## zinc-blende CdSe (F-43m)
r2SCAN+rVV10 results
density: 5.60 g/cm³
energy above competing phases: -376 meV/atom
cohesive energy: 2.74 eV/atom
observed: density 5.674 g/cm³ (sphalerite); CdSe (P63mc): cohesive energy 108.8 kcal/mol, or 2.359 eV per atom (atomization energy per formula unit)

## Hf₂Nb₂Rh (I4/mmm, No. 139)
r2SCAN results
density: 11.73 g/cm³
energy above competing phases: -18 meV/atom
cohesive energy: 6.61 eV/atom
states at Fermi level: 0.94 per eV per atom

## La₄Bi₂O₉ (P1, No. 1)
r2SCAN results
density: 6.22 g/cm³
energy above competing phases: 96 meV/atom
cohesive energy: 5.88 eV/atom

## ZrTi₃C₂ (P-3m1, No. 164)
r2SCAN results
density: 4.99 g/cm³
energy above competing phases: 78 meV/atom
cohesive energy: 6.50 eV/atom
states at Fermi level: 0.55 per eV per atom

## Y₂SiSe (R-3m, No. 166)
r2SCAN+rVV10 results
density: 4.80 g/cm³
energy above competing phases: 35 meV/atom
cohesive energy: 5.58 eV/atom
states at Fermi level: 0.16 per eV per atom

## HfTiSb (Pnma, No. 62)
r2SCAN results
density: 9.55 g/cm³
energy above competing phases: -38 meV/atom
cohesive energy: 5.12 eV/atom
states at Fermi level: 0.55 per eV per atom

## BaMg₂F₆ (Pnma, No. 62)
r2SCAN results
density: 4.05 g/cm³
energy above competing phases: 25 meV/atom
cohesive energy: 5.13 eV/atom

## MgCoOS (P6₃mc, No. 186)
r2SCAN+rVV10 results
density: 3.88 g/cm³
energy above competing phases: 249 meV/atom
cohesive energy: 4.69 eV/atom

## CrZr₃S₈ (R-3m, No. 166)
r2SCAN+rVV10 results
density: 3.67 g/cm³
energy above competing phases: 114 meV/atom
cohesive energy: 5.33 eV/atom
states at Fermi level: 0.57 per eV per atom

## Y₂Mo₄O₁₅ (P2₁/c, No. 14)
r2SCAN results
density: 3.98 g/cm³
energy above competing phases: -3 meV/atom
cohesive energy: 6.10 eV/atom

## CaPb3Te4 (Cmmm)
r2SCAN+rVV10 results
density: 7.20 g/cm³
energy above competing phases: 14 meV/atom
cohesive energy: 3.53 eV/atom

## Hf₉Mo₄Co (P6₃/mmc, No. 194)
r2SCAN+rVV10 results
density: 12.61 g/cm³
energy above competing phases: -17 meV/atom
cohesive energy: 6.52 eV/atom
states at Fermi level: 0.86 per eV per atom